crystal, symmetry, theory, density of states within about 0.4 eV of the Fermi level [states/eV per atom], shear modulus (Hill average) [GPa], Young's modulus (Hill average) [GPa], elastic constant C11 [GPa], elastic constant C12 [GPa], elastic constant C13 [GPa]
Mg2NiAl3, P63/mmc, HSE, 0.266, 50.20, 126.2, 151.4, 62.18, 41.49